At the r²SCAN level, hexagonal Hf2Fe3Ir (No. 194) shows a volume of 14.8 Å³/atom.
According to r²SCAN, orthorhombic Mn5Ga3 (No. 65) has a volume of 14.2 Å³/atom.